We ran r2SCAN+rVV10 on NbOI2-structured monolayer NbOBr2 (fixed-cell homogeneous polarization reversal path at a biaxial strain of +4%) (remark: not checked against measurements) and found that its switching barrier is 170.38 meV per 8-atom cell.